First-principles data

## (001)-oriented polar orthorhombic Hf0.5Zr0.5O2 film (space group Pca2_1) between two short-circuited RuAl(110) electrodes, 10 cation planes thick, ordered alloy, CsCl-type RuAl strained to fit the film, abrupt single-domain model, polarization counted from cubic fluorite, at the interface that the polarization points toward
r2SCAN+rVV10 results
remark: not checked against measurements; the film reconstructed here
areal density of contacts from the film's O to the electrode's Al: 5.0 per nm²
shortest length of contacts from the film's O to the electrode's Al: 1.83 Å
mean length of contacts from the film's O to the electrode's Al: 1.91 Å
areal density of contacts from the film's O to the electrode's Ru: 7.6 per nm²
shortest length of contacts from the film's O to the electrode's Ru: 2.16 Å
mean length of contacts from the film's O to the electrode's Ru: 2.33 Å